With DFT (r2SCAN), we obtain for an O atom (bonded to 1 In, 2 Ga and 1 Zn; 2.91 Å from the defect) at interstitial H (charge -1; as H on metal; nearest metals Zn at 1.8 Å, Zn at 2.0 Å, Ga at 2.0 Å, Ga at 2.8 Å and Zn at 3.1 Å) in a-InGaZnO4 (cooling rate 3 K/ps) (remark: not checked against measurements; a learned potential made the glass; usually not the lowest form at this charge; without the cell's charged background, about 0.2 eV higher per unit of positive charge; with the core hole its sign may differ) an initial-state O 1s binding energy relative to the average for oxygen in the defect-free film of -0.30 eV and a defect-induced initial-state shift in the O 1s binding energy of the same atom of -0.10 eV.